DFT results

When Co3Ni3Cu4 (space group P3m1) is calculated with HSE, the DOS within ~0.4 eV of E_F is 0.332 states/eV per atom, the spin polarisation in the vicinity of the Fermi level is -32.99 % and the maximum site-projected spin moment is 2.127 Bohr magnetons. When a neutral vacant hafnium site in orthorhombic HfZr5N3 (space group Cmmm) (supercell of 36 atoms) is calculated with HSE, the DOS within ~0.4 eV of E_F is 0.428 states/eV per atom.